Calculated properties

## orthorhombic BaSi (#62)
hybrid DFT (HSE06) results
calculated bandgap energy: 0.00 eV